Simulation summary

formula, system, functional, remark, result
"GaN(0001), with OH on three in four of the top Ga atoms and H2O on the rest", "reaction O-H* + MoO2Cl2 → O-MoO2Cl* + HCl (first ligand exchange), 1.05 nm² cell", r2SCAN+rVV10, this method missed its lab check on barriers; a higher saddle may lie on the way; a lower path may exist; other bonds change too; the polar slab has an unscreened field, "surface reaction barrier from the adsorbed reactant, E_act 1.77 eV; energy of the transition state above the separated reactants 0.41 eV; reverse barrier from the adsorbed products 1.03 eV; max(Ej − Ei) over all states i and later states j of the reaction path, including the desorbed state 1.77 eV"
amorphous-phase TiSi2O6, "reaction Ti-O + H2O → Ti-OH + H-O of one molecule with one Ti-O bond, at one 1.75 Å bond picked for a low transition state, with the attacked Ti bonded to 4 O, and the leaving O to 2 Ti at an angle of 99° to the bond", PBE0-D3(BJ) on r2SCAN+rVV10 geometries, "barely checked against measurements; a learned potential made the glass; other bonds change too; probably about 0.2 eV too low, to judge by coupled cluster on molecules; the search is unsure in glasses with a metal; the attacked bond doesn't fully break", ETS − E(lowest state of the molecule beside the bond) 1.02 eV